compound, symmetry, case, functional, remark, result
AgAl₄Ge₂La, "R3̄m, #166", "neutral germanium vacancy, 32-atom supercell, elemental reference states", HSE06, doubtful: it includes the strain energy of another functional's geometry, energy of formation 1.9 eV
F₉GaSc₂, "P3̄m1, #164", -, PBEsol, doubtful, reciprocal of the direction-averaged inverse hole effective mass 3.155 m₀
Cd₃Se₄Sn, "P4/mmm, #123", "neutral tin on the cadmium site (site 2 of 2), supercell of 32 atoms", HSE06, -, average DOS within approximately ±0.4 eV of the Fermi level 0.111 states/eV per atom
MgScNi, P4/mmm, "(110) surface, 6.7 Å film", PBEsol, -, surface energy σ 1.3 J m⁻²
MnPd₉Ti₂, "P4/mmm, #123", "neutral boron interstitial defect, supercell of 48 atoms", PBEsol, -, maximum host-atom displacement Δr_max 0.098 Å
C₃Sc₂W₂, "C2/m, #12", -, r2SCAN, -, shortest interatomic distance 2.035 Å
URuGa5, P4/mmm, "Au substituting for Ru, 25% Au", PBEsol, not the ground state, unit-cell edge length a 4.290 Å; avg. dopant–NN distance (8 neighbors) 2.593 Å
ZrNiBi, F-43m, -, r2SCAN, -, unit-cell edge length a 6.242 Å; calculated density 9.802 g cm⁻³; mean nearest-neighbour distance 2.703 Å; average distance from Ni to its 8 nearest neighbors 2.703 Å
NiPd₃, "P4/mmm, #123", "neutral nickel on the palladium site (next to 4 Ni and 8 Pd), supercell of 32 atoms", r2SCAN, -, mean outward displacement of first-shell atoms from the defect site -0.041 Å; maximum host-atom displacement Δr_max 0.059 Å
potassium magnesium trichloride, "P4/mbm, #127", "tellurium incorporated on the chlorine sublattice (4-fold site), 1 out of 24", r²SCAN0, -, calculated largest gap near EF 2.725 eV; calculated occupied-unoccupied gap 2.534 eV; net μ_spin per cell 1 μB; maximum atom-resolved spin moment 0.541 μB
Ni₂SiZr, "P6₃/mmc, #194", "(101̄0) surface plane, 6.8 Å slab", HSE06, -, average DOS within approximately ±0.2 eV of the Fermi level 0.462 states/eV per atom
beta-osmium tetraphosphide, "P1̄, #2", -, MACE-MPA-0 (machine-learned potential), -, V/N 16 Å³/atom
GaPd₂Sc, "Fm3̄m, #225", "(110) surface plane, 6.7 Å slab", PBEsol, -, electron work function 4.2 eV
aluminium(II) oxide, "I4/mmm, #139", -, BLYP, -, V/N 14 Å³/atom
In₂IrMg₄Pd, "P6̄m2, #187", "neutral iridium vacancy, 32-atom supercell, elemental reference states", HSE06, doubtful: it includes the strain energy of another functional's geometry, energy of formation 1.9 eV
Al₂MgO₆Ti, "R3, #146", "hydrogen incorporated on the oxygen sublattice (site 1 of 2), 1 out of 24", r²SCAN+D3(BJ), -, net μ_spin per cell 1 μB; maximum atom-resolved spin moment 0.679 μB
CoMgO₃, "R3̄, #148", "(0001) surface plane, 4.5 Å slab", optPBE-vdW, -, maximum atom-resolved spin moment 0.726 μB
GeSi₁₁, "C222, #21", "neutral silicon vacancy (site 3 of 5), Ge-rich limit, 24-atom supercell", PBEsol, -, energy of formation 3.3 eV
Fe₂GaMnNi₄, "Amm2, #38", -, r2SCAN, -, ΔEf -0.2 eV per atom
AlGdPd, "P6̄2m, #189", "(101̄0) surface plane, 6.2 Å slab", optPBE-vdW, -, electron work function 3.1 eV
Ba3Al2Sn2, Immm, "(100) surface, 6.9 Å film", r2SCAN, -, electron work function 2.7 eV
Ge₂PTi₃Zr₃, "P6̄2m, #189", -, r2SCAN, -, V/N 18 Å³/atom
Ba2Ag2S2Se, C2/m, -, r²SCAN+D4, -, average electron effective mass 0.31 m₀
α-RbN3, I4/mcm, "Cs substituting for Rb, 1 in 8", PBEsol+D3(BJ), doubtful: it includes the strain energy of another functional's geometry, substitution energy 0.0 eV